PBE+D3(BJ) run on CuSbPBr in P3m1 finished: density = 5.709 g/cm³, mean distance to the nearest neighbour = 2.586 Å, lattice constant a = 3.789 Å, lattice constant c = 6.930 Å, mean distance from the Br site to its 3 nearest neighbours = 2.633 Å